First-principles data

MoTaO4 [P-42_1m] was studied in r2SCAN (remark: doubtful: it includes the strain energy of another functional's geometry), where its formation enthalpy equals -2.49 eV/atom.
Experimentally, RuSe2 (Pa-3) has a formation enthalpy of -175.3 kJ/mol, or -0.60562 eV/atom (298 K). Within PET-OMat-S (machine-learned potential), RuSe2 [Pa-3] is found to have a formation enthalpy of -0.41 eV/atom.
Ba4Pd8PN3Sb4 [I4mm] was studied in PBE (remark: doubtful: it includes the strain energy of another functional's geometry), where its formation enthalpy equals -0.22 eV/atom.
LaSnPb2 [P4/mmm] was studied in MACE-MPA-0 (machine-learned potential), where its formation enthalpy equals -0.49 eV/atom.
Within r2SCAN+D3(BJ), a nanosheet of Sb2Te3 [Pnma] (1 layer) (remark: doubtful: it includes the strain energy of another functional's geometry) is found to have a formation enthalpy of -0.01 eV/atom.
Within r2SCAN, SrPbTi2O6 [I-42m] is found to have a formation enthalpy of -3.03 eV/atom.
Within AM05, CdZnV2O7 [C2] is found to have a formation enthalpy of -1.99 eV/atom.
Ta6C2N [P312] was studied in PBEsol, where its formation enthalpy equals -0.78 eV/atom.
orthorhombic WP2 was studied in AM05 (remark: doubtful: it includes the strain energy of another functional's geometry), where its formation enthalpy equals -0.48 eV/atom.
Within r2SCAN, MgTiAgTl [F-43m] is found to have a formation enthalpy of 0.06 eV/atom.
RuB2 [Pmmn] was studied in MACE-MPA-0 (machine-learned potential), where its formation enthalpy equals -0.31 eV/atom.
Within PET-MAD-S 1.6 (machine-learned potential), SrLa2In [Fm-3m] is found to have a formation enthalpy of -0.20 eV/atom.
PdPtSi2 [Pmc21] was studied in PBEsol, where its formation enthalpy equals -0.68 eV/atom.
Within LDA, TiAs2 [Pnnm] (remark: doubtful: it includes the strain energy of another functional's geometry) is found to have a formation enthalpy of -0.75 eV/atom.
Within PBEsol, HfZrC2 [Pmmn] is found to have a formation enthalpy of -0.97 eV/atom.
Within LDA, InAl2BP4 [P3m1] (remark: doubtful: it includes the strain energy of another functional's geometry) is found to have a formation enthalpy of -0.21 eV/atom.
Within LDA, InGa2AlSb2As2 [Cm] is found to have a formation enthalpy of -0.21 eV/atom.
Al2AsPO8 [I-4] was studied in PBE+D3(BJ) (remark: doubtful: it includes the strain energy of another functional's geometry), where its formation enthalpy equals -2.25 eV/atom.
Within MACE-MPA-0 (machine-learned potential), RuNiAl2 [P4/mmm] is found to have a formation enthalpy of -0.70 eV/atom.
Within PET-OMat-S (machine-learned potential), AgCuSn [I4/mmm] is found to have a formation enthalpy of 0.03 eV/atom.
V2SbTeS [P2_1/m] was studied in SevenNet-l3i5 (machine-learned potential), where its formation enthalpy equals -0.48 eV/atom.
In the lab, InSe (phase not stated) shows a formation enthalpy of -118 kJ/mol, or -0.6115 eV/atom (powder, 298.15 K, uncertainty 13 kJ/mol, auxiliary data not documented, oxygen combustion calorimetry). β-InSe [P6_3/mmc] was studied in rVV10 (remark: doubtful: it includes the strain energy of another functional's geometry), where its formation enthalpy equals -0.47 eV/atom.
BiS2 [C2/m] was studied in r2SCAN (remark: doubtful: it includes the strain energy of another functional's geometry), where its formation enthalpy equals -0.36 eV/atom.
NiIn4 [Ccce] was studied in MACE-MPA-0 (machine-learned potential), where its formation enthalpy equals -0.04 eV/atom.
In experiments on Ca3P2O8 (β (low-temperature form), R3c), the formation enthalpy is -984.9 kcal/mol (298 K). Ca3P2O8 [R-3m] was studied in PBEsol, where its formation enthalpy equals -2.98 eV/atom.
Sn3GeS6Se2 [P1] was studied in PBEsol, where its formation enthalpy equals -0.31 eV/atom.
ThCd2 [P6/mmm] was studied in PET-MAD-S 1.6 (machine-learned potential), where its formation enthalpy equals -0.27 eV/atom.
Within r2SCAN, Mg3CdCu8 [P-4m2] is found to have a formation enthalpy of -0.10 eV/atom.
Li2AgP [P6_3/mmc] was studied in revPBE (remark: doubtful: it includes the strain energy of another functional's geometry), where its formation enthalpy equals -0.48 eV/atom.
TiSiC2 [P3m1] was studied in PET-OMAD-S (machine-learned potential), where its formation enthalpy equals -0.10 eV/atom.
Within PBEsol, Sb4Se3Te3 [C2/m] is found to have a formation enthalpy of -0.18 eV/atom.
Within WC, TiZrCN [P4mm] (remark: doubtful: it includes the strain energy of another functional's geometry) is found to have a formation enthalpy of -1.41 eV/atom.